At the r2SCAN meta-GGA level, an added Ni atom in a-SiCN:H (H content 21 at.%) (charge state q = +3, electron chemical potential at midgap, average over the cells' most stable sites) (remark: not checked against measurements; the glass is a bond-switching model; the guest binds to a flaw of the glass in some cells; the glass settled further in some cells; charge or spin leaves the guest in some cells) shows a solution energy (against bulk Ni) of 3.94 eV and a solution energy (against a free Ni atom) of -0.65 eV. According to r2SCAN meta-GGA, the bound vacancy–nitrogen pair in Re (space group No. 194) (N coordinated by 5 Re, vacancy formation energy included, N referenced to gas-phase N₂) (remark: not checked against measurements) has a solution energy (without zero-point energy) of 2.42 eV and a solution energy (with zero-point energy) of 2.45 eV. According to PBEsol on r2SCAN geometries, interstitial Fe in Ta2AlC (space group P63/mmc) (remark: not checked against measurements) has a solution energy (against bulk Fe) of 1.54 eV. At the PBEsol on rescaled r2SCAN geometries level, interstitial Cl in Ti (space group P63/mmc) (most stable site, Cl next to 6 Ti, Cl taken from Cl2 gas) (remark: not checked against measurements) shows a solution energy (without zero-point energy) of -0.72 eV and a solution energy (with zero-point energy from r2SCAN) of -0.67 eV. At the r2SCAN+rVV10 on rescaled r2SCAN geometries level, interstitial H in Ta5N6 (space group P63/mcm) (most stable site, H next to 1 N, host N displaced off the lattice sites, H taken from H2 gas) (remark: not checked against measurements; the real crystal is probably full of vacancies, unlike this ideal one) shows a solution energy (without zero-point energy) of 0.56 eV and a solution energy (with zero-point energy from r2SCAN) of 0.76 eV. At the PBEsol on r2SCAN geometries level, a Rh substitutional on N (Rh_N) in V₂N (space group No. 162) (most favorable crystallographically distinct site, rich conditions limited only by the pure elements or spontaneous vacancies, no other intermetallics or compounds included) (remark: not checked against measurements) shows a solution energy (V-rich, Rh from bulk Rh) of 3.18 eV and a solution energy (N-rich, Rh from bulk Rh) of 6.56 eV. According to r2SCAN meta-GGA, Cd in an interstitial position (Cdᵢ) in MoC (space group No. 187) (remark: not checked against measurements; it pushes an atom of C off its site) has a solution energy (against bulk Cd) of 12.30 eV. At the r2SCAN on r2SCAN+rVV10 geometries level, one N2 molecule in vitreous Ga₂O₃ (most stable site in a single supercell, center 2.19 Å from the nearest unperturbed host atom, shortest guest–host distance d(N–O) = 2.51 Å) (remark: not checked against measurements; a learned potential made the glass; bonds of the glass change) shows a solution energy (from the free gas, negative if bound) of 1.33 eV. According to optB86b-vdW on r2SCAN geometries, Ni on Pd's site in Pd2Si (space group P-62m) (the lowest of the inequivalent sites, rich limits set by the pure elements or spontaneous vacancies, ignoring other compounds) (remark: not checked against measurements) has a solution energy (Pd-rich, Ni from bulk Ni) of 0.28 eV and a solution energy (Si-rich, Ni from bulk Ni) of -0.74 eV. According to r2SCAN meta-GGA, vanadium in an interstitial position in Ti₂CN (space group No. 141) (chemically ordered alloy) (remark: not checked against measurements) has a solution energy (against bulk V) of 7.42 eV. According to r2SCAN+rVV10 on rescaled r2SCAN geometries, the V_N–Br complex in HfN (space group No. 225) (6 Hf and 12 N around Br, counting N vacancy formation relative to pure N, Br supplied by HBr with loss of H₂) (remark: not checked against measurements) has a solution energy (without zero-point energy) of 8.20 eV and a solution energy (with zero-point energy from r2SCAN) of 8.22 eV. At the RPBE on rescaled r2SCAN geometries level, H in an interstitial position (Hᵢ) in Ta (space group No. 136) (preferred site, H chemical potential from H₂(g)) shows a solution energy (without zero-point energy) of -0.43 eV and a solution energy (with zero-point energy from r2SCAN) of -0.33 eV. According to r2SCAN meta-GGA, an extra Ni atom in borophosphosilicate glass with 3 B and 2 P per 14 Si (for q = 0, averaged over cells with only the lowest-energy site of each counted) (remark: not checked against measurements; the glass is a bond-switching model) has a solution energy (against bulk Ni) of 2.54 eV and a solution energy (against a free Ni atom) of -2.05 eV. According to rev-vdW-DF2 on r2SCAN+rVV10 geometries, one Ar atom in vitreous ZrSiO₄ (most stable site in a single supercell, center 2.42 Å from the nearest unperturbed host atom, shortest guest–host distance d(Ar–O) = 2.65 Å) (remark: not checked against measurements; a learned potential made the glass) has a solution energy (from the free gas, negative if bound) of 0.62 eV. At the PBEsol on rescaled r2SCAN geometries level, Br trapped at a vacancy of Os in OsAl (space group Pm-3m) (Br next to 8 Al and 6 Os, including the vacancy's formation, Br taken from Br2 gas, removed Os referred to the pure element) (remark: not checked against measurements) shows a solution energy (without zero-point energy) of 3.19 eV and a solution energy (with zero-point energy from r2SCAN) of 3.20 eV. According to r2SCAN+rVV10 on rescaled r2SCAN geometries, the V_Ti–N complex in TiSi₂ (space group No. 63) (3 Si and 1 Ti around N, counting Ti vacancy formation relative to pure Ti, N supplied by NH₃ with loss of H₂) (remark: not checked against measurements) has a solution energy (without zero-point energy) of 3.94 eV and a solution energy (with zero-point energy from r2SCAN) of 3.53 eV.